Crystal & Functional & Remark & Result \\
\hline
film of rhombohedral PdCoO$_2$(01$\bar{1}$2) on cubic AlAs(110) & r²SCAN+rVV10 & this method failed a lab check: work of separation & ideal work of separation (W$_{sep}$) 1.25 J/m^2 \\
film of cubic SrTiO$_3$(100) on cubic ZnSe(100), lattice match 2 & r²SCAN+rVV10 & - & ideal work of separation (W$_{sep}$) 1.13 J/m^2; minimum atom–atom distance between film and substrate 1.92 Å; dipole-induced potential shift at the interface -0.311 eV \\
bilayer with CdBr$_2$ on top of BiOBr & r²SCAN+rVV10 with HSE06 band edges & - & CBM of CdBr$_2$ relative to BiOBr 1.30 eV \\
film of monoclinic NbSb$_2$(10$\bar{1}$) on cubic NbRh$_3$(111) & r²SCAN+rVV10 & - & ideal work of separation (W$_{sep}$) 2.60 J/m^2; minimum atom–atom distance between film and substrate 2.55 Å; work function difference (NbSb$_2$ minus NbRh$_3$) -0.223 eV \\
orthorhombic CuSbS$_2$(001)/orthorhombic Cu$_2$CdSiS$_4$(010) stack & r²SCAN+rVV10 with HSE06 band edges & - & VBM of CuSbS$_2$ relative to Cu$_2$CdSiS$_4$ 0.226 eV; CBM of CuSbS$_2$ relative to Cu$_2$CdSiS$_4$ -0.492 eV \\
TiAl3-type Pd$_3$In & r2SCAN meta-GGA & - & enthalpy of formation -0.5 eV/atom \\
rhombohedral InF$_3$(10$\bar{1}$4)/rhombohedral MgCN$_2$(11$\bar{2}$0) stack & r²SCAN+rVV10 with HSE06 band edges & - & VBM of InF$_3$ relative to MgCN$_2$ -4.39 eV; CBM of InF$_3$ relative to MgCN$_2$ -2.97 eV \\
cubic CaF$_2$(111)/orthorhombic Cu$_2$HgSiSe$_4$(010) stack & r²SCAN+rVV10 with HSE06 band edges & - & VBM of CaF$_2$ relative to Cu$_2$HgSiSe$_4$ -4.55 eV; CBM of CaF$_2$ relative to Cu$_2$HgSiSe$_4$ 3.91 eV \\